DFT results

Compound & Case & Functional & Remark & Rise of the departing fragment at 14.19 fs [Å] & Rise of the departing fragment at 26.34 fs [Å] & Rise of the departing fragment at 42.59 fs [Å] & Rise of the departing fragment at 65.9 fs [Å] & Rise of the departing fragment at 94.03 fs [Å] & Rise of the departing fragment at 129.9 fs [Å] \\
\hline
reconstructed amorphous HfO$_{2}$ with F & recoil ejection of HfF from the surface, HfF given 17.19 eV along the outward surface normal as one unit, bound by 2 Hf-O and 3 Hf-F bonds, Hf 1.90 Å beneath the top atom, 1.19 nm² cell, T = 0 K, one MD run, leaving fragment counted as the kicked atoms and any ligands that stayed on them, without those that detached & r2SCAN molecular dynamics & a learned potential made the glass & 0.57 & 1.01 & 1.51 & 2.05 & 2.51 & 3.01 \\